First-principles data

At the r²SCAN+rVV10 level, MgBi2 in P4/nmm shows a ρλ along the worst axis of 190 ×10⁻¹⁶ Ω m².

According to DFT (r2SCAN), Ag2 Pd9 Sn1 in P4/mmm has a CIELAB lightness L* of 83, a colour parameter a* of 2, a b* value of 4 and a colour coordinate C* (CIELAB) of 4.

At the DFT (r2SCAN) level, Rh3 Ta2 Ti1 in Cmmm shows a Bader partial charge averaged over Ti sites of 1.42 e, a Bader partial charge averaged over Ta sites of 1.11 e and a Bader partial charge averaged over Rh sites of -1.21 e.

According to hybrid DFT (HSE06), Ca5 O1 Sb3 in I4/mcm has a theoretical band gap of 0.00 eV.

At the DFT (r2SCAN) level, Ag5 La4 Y1 in P4/mmm shows a first-neighbor distance r(Y–Ag) of 3.13 angstrom and a first-neighbor distance r(La–Ag) of 3.29 angstrom.

At the r²SCAN+U level, Sr2Pb2GdCu3O8 in P4/mmm shows a magnetic moment of 0.00 μ_B/atom.

At the DFT (r2SCAN) level, Ti2V4Si3C3 in C2/c shows an intensity reflection coefficient at 450 nm of 42 %, an intensity reflection coefficient at 550 nm of 48 %, an intensity reflection coefficient at 633 nm of 47 % and an intensity reflection coefficient at 650 nm of 47 %.

At the DFT (r2SCAN) level, Cu15 In1 Zn4 in P4/mmm shows an enthalpy of formation of -0.05 eV/atom.

At the GW (G₀W₀@r²SCAN) level, As1 Ge1 Te3 in P-31m shows a theoretical lowest direct bandgap of 0.83 eV, a VBM quasiparticle weight Z of 0.76, a quasi-particle pole strength at the conduction band bottom of 0.77, a theoretical band gap with SOC of 0.60 eV and a theoretical minimum direct band gap with spin-orbit coupling of 0.66 eV.

At the DFT (r2SCAN) level, SrUO2(SeO3)2 in P-1 shows an elastic stiffness constant C45 of 3.2 GPa, an elastic stiffness constant C46 of 5.8 GPa and an elastic stiffness constant C56 of 3.7 GPa.

At the r²SCAN+rVV10 shifted to the HSE06 gap level, Cl8 In2 Sn1 U1 in P-1 shows an index of refraction at 589 nm along a principal axis tilted 32° from a of 2.01, a principal refractive index at 589 nm (axis inclined 36° to c) of 2.11 and a n(589 nm) at 47° from the b axis of 2.12.

According to DFT (r2SCAN), Au2 La3 Zn9 in Immm has a density of states at the Fermi level of 0.56 per eV per atom.

At the r²SCAN+rVV10 level, Cl8 Fr1 K1 Tl2 in I-4 shows an E_above_hull of 40 meV per atom, a theoretical density of 3.98 g cm⁻³ and an E_form (SOC) of -1.397 eV/atom.

According to DFT (r2SCAN), Mo1 Ni12 Zn3 in P4/mmm has a density of states at the Fermi level of 0.61 per eV per atom.

At the DFT (r2SCAN) level, ThMgSn in I4/mmm shows an Im ε_inter at ħω = 3 eV of 17 and an Im ε_inter at ħω = 5 eV of 9.7.

According to DFT (r2SCAN), In5 La1 in Immm has an elastic stiffness constant C44 of 29.7 GPa, an elastic stiffness constant C55 of 32.0 GPa and an elastic stiffness constant C66 of 22.5 GPa.